{"formula": "pyrite-type MgTe2", "xc": "r2SCAN+rVV10", "average QTAIM atomic volume of Mg [Å³]": 6.7, "average QTAIM atomic volume of Te [Å³]": 40.3}
{"formula": "trigonal InAlWO6", "sg": "P-31c", "xc": "r²SCAN", "average QTAIM atomic volume of In [Å³]": 11.7, "average QTAIM atomic volume of Al [Å³]": 3.1, "average QTAIM atomic volume of W [Å³]": 8.5, "average QTAIM atomic volume of O [Å³]": 12.6}
{"formula": "orthorhombic NdMnSi2", "sg": "Cmcm", "xc": "r²SCAN", "average QTAIM atomic volume of Nd [Å³]": 19.5, "average QTAIM atomic volume of Mn [Å³]": 13.9, "average QTAIM atomic volume of Si [Å³]": 20.3}
{"formula": "tetragonal Sr2CaPd2", "sg": "P4/mbm", "xc": "r²SCAN", "average QTAIM atomic volume of Sr [Å³]": 21.4, "average QTAIM atomic volume of Ca [Å³]": 24.9, "average QTAIM atomic volume of Pd [Å³]": 37.5}